r2SCAN meta-GGA run on La2MgY (space group Fm-3m, no. 225), with the lattice vectors of CaMgLa2 finished: density of states within about 0.2 eV of the Fermi energy = 1.235 states/eV per atom, mean Fermi velocity ⟨v_F⟩ = 3.152 10⁵ m/s, Drude plasma energy ħω_p averaged over directions = 3.259 eV, orientation-averaged ρλ product = 17.49 10⁻¹⁶ Ω m²
DFT (PBEsol) run on NbWSiGe (space group Pmm2, no. 25) finished: formation energy from the elements = -0.17 eV/atom
SevenNet-0 (machine-learned potential) run on CoSi (space group Pnma, no. 62), ε_[010] = +0.5%, uniaxial finished: lowest ω_opt(Γ) (< 0 if imaginary) = 121.0 cm-1
PBEsol+D3(BJ) run on Ag3K3P2 (space group R-3m, no. 166) finished: conduction-band effective mass = 0.22 m0
DFT (PBEsol) run on L10 MnIr, +1.8% shear deformation between [110] and [001] finished: net spin moment = 0.00 μB per atom
optB88-vdW run on Zn2SCl2 (space group P-3m1, no. 164) finished: elastic modulus C13 = 17.26 GPa, elastic modulus C33 = 53.32 GPa, elastic modulus C44 = 8.37 GPa, Poisson's ratio (Voigt–Reuss–Hill average) = 0.307
r2SCAN meta-GGA run on Ga2SSeTe (space group Cm, no. 8) finished: lattice parameter along the a axis = 12.82 Å, unit-cell parameter b = 3.934 Å, lattice constant c = 5.785 Å, ρ_calc = 4.708 g/cm^3, mean nearest-neighbour (NN) spacing = 2.384 Å, conventional-cell β = 113.9 deg
DFT (PBEsol) run on AlRbSe2 (space group R-3m, no. 166) finished: directionally averaged long-wavelength refractive index = 2.490